Computed values

| crystal | symmetry | system | method | remark | result |
|---|---|---|---|---|---|
| HfF$_{4}$ (100) surface | - | ligand transfer F* + SiCl3(CH3) → Cl* + SiFCl2(CH3), which hands Cl to a top Hf atom (originally bonded to 6 F), surface area of 1.52 nm² per cell | transition-state theory on HSE06-D3(BJ)//r2SCAN+rVV10 | r2SCAN+rVV10 missed its lab check on barriers | base-10 logarithm of the forward rate per unoccupied site in s⁻¹, from the gas at 1 Torr, 150 °C -2.6; base-10 logarithm of the forward rate per unoccupied site in s⁻¹, from the gas at 1 Torr, 250 °C -2.2; base-10 logarithm of the forward rate per unoccupied site in s⁻¹, from the gas at 1 Torr, 350 °C -1.8; base-10 logarithm of the forward rate constant in s⁻¹ at 150 °C, with the adsorbed state as the initial state 1.7; base-10 logarithm of the forward rate constant in s⁻¹ at 250 °C, with the adsorbed state as the initial state 3.6; base-10 logarithm of the forward rate constant in s⁻¹ at 350 °C, with the adsorbed state as the initial state 4.9 |
| amorphous In-Ga-Zn-O (In:Ga:Zn = 1:3:2) | - | Zn atom (bonded to 4 O; 3.76 Å from the defect) at interstitial H (charge -1; as H on metal; nearest metals Zn at 1.8 Å, In at 2.0 Å, Zn at 2.0 Å, Ga at 3.1 Å and Zn at 3.6 Å) | LAK on r2SCAN geometries | such values missed their lab check; a learned potential made the glass; usually not the lowest form at this charge; includes a lasting rearrangement of the glass | C_Q (e²qQ/h) of ⁶⁷Zn 14.5 MHz |
| gas-phase protolysis MnCp2 + CH3SH → Mn(CH3S)Cp + CpH | - | - | transition-state theory with Eckart tunneling on PBE0-D3(BJ)//ωB97X-D3(BJ) | the same calculation in ωB97M-V missed its lab check on rates; a ground state's spin is unsure | log10(k$_{∞}$/cm³ molecule⁻¹ s⁻¹) at 100 °C -14.6; log10(k$_{∞}$/cm³ molecule⁻¹ s⁻¹) at 200 °C -14.5; log10(k$_{∞}$/cm³ molecule⁻¹ s⁻¹) at 300 °C -14.4; log10(k$_{∞}$/cm³ molecule⁻¹ s⁻¹) at 400 °C -14.3 |
| HfZrO$_{4}$ (HZO) | Pc, #7 | Hf-site Y neighboring an interstitial H atom (Y$_\text{Hf}$–H$_\text{i}$), polar orthorhombic phase, Hf and Zr in alternate (001) planes, charge +1, spin 1/2, about C1 symmetry, nucleus: Zr with 7 O at 2.09 to 2.27 Å, 2.11 Å from the atom with the most spin | r2SCAN on HSE06 geometries | the isotropic part is numerically unsure by about 3 MHz; the isotropic part lacks core polarization; in a test radical the isotropic part was over 25% off the all-electron value | ⁹¹Zr Fermi contact term A$_{iso}$ 9.76 MHz |
| O vacancy near the o-Hf$_{0.5}$Zr$_{0.5}$O$_{2}$(100)/a-Al$_{2}$O$_{3}$ interface | - | 2.1 Å into the orthorhombic Hf0.5Zr0.5O2 from interface 2, at a site bonded to 1 Hf + 2 Zr, Fermi level at the VBM of orthorhombic Hf0.5Zr0.5O2, against O2 molecules | HSE | one site in one model; not checked against measurements | defect formation energy in charge state +2 -1.36 eV; defect formation energy in charge state +1 2.21 eV; defect formation energy in charge state 0 6.14 eV; defect formation energy in charge state -1 11.28 eV; defect formation energy in charge state -2 16.32 eV |
| 5-atom Mn cluster on the Ti(0001) surface | - | best structure from the search, no reaction with the substrate | GGA-PBEsol | the same calculation in r2SCAN+rVV10 missed its lab check; includes a change of the slab's own moment; a larger cell may hold a lower, longer shape; the program warned about an electronic state; the slab's magnetism may be an artefact | energy per atom to break the cluster up completely into isolated adatoms on the surface 0.32 eV |
| amorphous Ga-Zn oxide (Ga:Zn = 2:1) | - | O atom (neighbours Ga at 1.81 Å (which has 4 O), Zn at 1.93 Å (4 O), Ga at 1.93 Å (5 O); 3.43 Å from the defect) at an O vacancy (charge +2; the missing O was bonded to 2 Ga and 1 Zn; nearest metals Ga at 1.9 Å, Ga at 2.0 Å, Zn at 2.0 Å, Zn at 3.2 Å and Ga at 3.3 Å) | LAK on r2SCAN geometries | such values missed their lab check; a learned potential made the glass; includes a lasting rearrangement of the glass | C_Q(¹⁷O) 5.03 MHz; η (EFG) 0.34 |
| Co(0001) (clean surface) | - | surface Co atom (bonded to 9 Co, and to Al of the adsorbate; level with the adsorbate-free surface's top heavy atom; one of 3 alike) beside the adsorbed product of the step AlMe3 → AlMe2* + Me*, coverage 1.19 × 10¹⁴ cm⁻² | RPBE ΔSCF on r2SCAN+rVV10 geometries | its lab check passed, but had no case like this; the product may have lower forms; about the mean of a spin-split line | Co 2p3/2 binding energy shift relative to the substrate peak -0.13 eV |
| CuAu-ordered GaAlAs$_{2}$ | - | interstitial Ta atom (Ta$_\text{i}$), ordered phase of the alloy | DD-RSH-CAM | a lower state may be missing; spin-orbit coupling matters here, and is left out; less sure for a partly filled d or f shell; this method missed its lab check | (0/-) charge transition level below the CBM 0.12 eV |
| amorphous InGaZnO$_{4}$ (a-InGaZnO$_{4}$) | - | In atom (bonded to 6 O; 3.10 Å from the defect) at an O vacancy (charge +2; the missing O was bonded to 2 Ga and 1 Zn; nearest metals Zn at 2.1 Å, Ga at 2.4 Å, Zn at 2.9 Å, Ga at 2.9 Å and In at 3.1 Å) | LAK on r2SCAN geometries | such values missed their lab check, which had only other elements; a learned potential made the glass | ¹¹⁵In quadrupolar coupling constant C_Q 151 MHz |
| IrSi (iridium monosilicide) | Pnma, #62 | migration of the Ti interstitial, cell setting with b < a < c | r²SCAN | not checked against measurements | energy barrier for migration parallel to [010] 1.31 eV; migration barrier within the (100) plane 1.38 eV; migration barrier in all three dimensions 1.86 eV; solution energy at the highest saddle point, relative to bulk Ti 2.30 eV; true interstitial energy above the ground-state configuration on a host lattice site 0.48 eV; interstitial migration energy E$_{m}$ along a path that never takes a substitutional site 0.90 eV |
| CoSi$_{2}$ (cobalt disilicide) | Fm$\bar{3}$m, #225 | randomly distributed substitutional Al on Si sites, concentration 18% on the silicon sublattice, 12.1 per 100 sites overall | GGA-PBEsol | - | closest Al···Al contact 2.68 Å; shortest Al–Co distance 2.32 Å; shortest Al–Si distance 2.62 Å; closest Co···Co contact 3.58 Å; shortest Co–Si distance 2.25 Å; closest Si···Si contact 2.57 Å |